Compound & Space group & System & Theory & Remark & Result \\
\hline
Ag1 Cu1 S1 & Pnma & (100) slab, t_film = 15.9 Å & BLYP+D3 & - & electron affinity χ 2.6 eV \\
MgY8S4 & C2/m & neutral C interstitial, 26-atom cell, from the pure elements & PET-MAD-S 1.6 (machine-learned potential) & - & ΔEf -1.1 eV \\
Au4 Ga2 Y3 & C2/m & (110) slab, t_film = 8.2 Å & r2SCAN & - & mean nearest-neighbour (NN) spacing 2.699 angstrom; z_max − z_min of the slab's atomic positions 6.878 angstrom; shortest interatomic distance 2.546 angstrom \\
Ag9 Bi1 In2 & P4/mmm & V_Ag^0 center (site 2 of 4), 24-atom cell, chemical potentials of the pure elements & r2SCAN+D4 & - & ΔEf 0.7 eV \\
Au1 In1 La1 Pd1 & R3m & Li_Au center, 1 of 8 replaced & PBEsol & - & density of states within about 0.4 eV of the Fermi energy 0.585 states/eV per atom \\
O3 Pd1 Ra2 & Immm & V_O^0 center (next to 2 Pd), calculated in a cell of 30 atoms & HISS & - & calculated widest band gap in the vicinity of the Fermi level 1.113 eV; calculated occupied-unoccupied gap 1.095 eV \\
Ca2 Ir1 Zn6 & P-3m1 & (0001) slab, t_film = 17.9 Å & optPBE-vdW & - & density of states within about 0.2 eV of the Fermi energy 0.488 states/eV per atom \\
Ir3 S1 Se1 Te4 & Cm & - & HSE06 & - & calculated electronic band gap 0.0 eV \\
ordered SnS1.5Se0.5 & P3m1 & - & r2SCAN+rVV10 & - & calculated widest band gap in the vicinity of the Fermi level 0.995 eV; calculated occupied-unoccupied gap 0.995 eV \\
Ni3CuSn3 & Cm & (010) surface, 8.1 Å film & r2SCAN & - & mean nearest-neighbour (NN) spacing 2.467 angstrom; z_max − z_min of the slab's atomic positions 6.391 angstrom; shortest interatomic distance 2.364 angstrom \\
P1 S2 Ti2 & R-3m & isolated sheet, layer count 1 & PBEsol+DMFT & - & largest long-lived d-shell local moment in the paramagnetic state 0.076 μB; largest instantaneous d-shell moment m_inst 1.529 μB; quasiparticle mass enhancement 1.132 \\
Pu1 Sb1 & Fm-3m & (001) slab, t_film = 12.3 Å & WC & doubtful: it includes the strain energy of another functional's geometry & surface formation energy 0.7 J m⁻² \\
AgInSe2 & Pna21 & (010) surface, 17.1 Å film & LAK & - & ionization potential 5.8 eV \\
Au1 La1 O1 & R-3m & (11-20) slab, t_film = 4.1 Å & HSE06 & - & calculated minimum direct energy gap 1.758 eV \\
As2 Ba1 Fe1 Rh1 & I-4m2 & (100) slab, t_film = 4.0 Å & r2SCAN & - & mean nearest-neighbour (NN) spacing 2.555 angstrom; z_max − z_min of the slab's atomic positions 3.680 angstrom; shortest interatomic distance 2.343 angstrom \\
Pt4 Zr3 & R-3 & Al_Pt center (site 1 of 3), 1 of 16 replaced & HSE06 & - & density of states within about 0.4 eV of the Fermi energy 0.428 states/eV per atom \\
Pt1 Ti2 & I4/mmm & Ag_Pt center, 1 of 9 replaced & r2SCAN & - & substitutional energy 2.3 eV \\
As2 Bi2 Hf3 Zr1 & P3m1 & (11-20) slab, t_film = 7.8 Å & r2SCAN & - & calculated electronic band gap 0.0 eV \\
Fe1 Ir2 Ni8 & C2/m & - & r2SCAN & - & density of states within about 0.4 eV of the Fermi energy 0.942 states/eV per atom; spin polarization around the Fermi energy -49.30 %; largest on-site spin moment 3.226 μB \\
Ca2Ir4Ga3Al & P-4m2 & neutral Ga vacancy (4-fold site), 30-atom cell & PBEsol & - & density of states within about 0.4 eV of the Fermi energy 0.516 states/eV per atom \\
Cu4 La3 O4 S2 Sb1 Se2 & I4mm & - & vdW-DF-cx & doubtful: it includes the strain energy of another functional's geometry & enthalpy of formation -1.8 eV/atom \\
CoNiAs & P-62m & - & r2SCAN & - & cell parameter a 6.033 angstrom; lattice parameter c 3.387 angstrom \\
Ge1 Pd2 & P31m & - & PBEsol & - & density of states within about 0.4 eV of the Fermi energy 0.257 states/eV per atom \\
Bi2 Pd6 Sn1 & Cm & Sb_Sn center, 1 of 4 replaced & HSE06 & - & density of states within about 0.4 eV of the Fermi energy 0.278 states/eV per atom \\
Y2SiGeO7 & P43 & - & PBEsol & - & enthalpy of formation -3.0 eV/atom \\
Cd3ZnSe2Te2 & Pmm2 & Ga substituting for Cd (site 1 of 3), 1 in 12 & r2SCAN & - & substitutional energy 1.2 eV \\
Hf1 Sc1 Zr2 & Pnma & - & PET-OMAD-S (machine-learned potential) & - & K0 82 GPa \\
Al2 Ga1 P3 & C2221 & (110) slab, t_film = 15.5 Å & LDA & - & calculated minimum direct energy gap 1.109 eV \\
Ir3 V1 Y2 & R-3m & - & r2SCAN & - & atomic volume 18 Å3/atom \\
Cu2 Pd1 Y3 & P4/mmm & V_Y^0 center (next to 4 Cu and 4 Pd), calculated in a cell of 24 atoms & r2SCAN & - & density of states within about 0.4 eV of the Fermi energy 0.680 states/eV per atom \\
La2Pt8NiPd & P-6m2 & - & PBEsol & - & polycrystalline longitudinal elastic wave velocity vl 4.414 km/s; speed of sound (shear waves, polycrystal) 2.277 km/s; Debye temperature from elastic wave velocities 290.6 K \\
B1 Se4 Y5 & I4/m & Sc_Y center (next to 2 B and 4 Se), 1 of 15 replaced & HSE12s & - & density of states within about 0.4 eV of the Fermi energy 0.289 states/eV per atom \\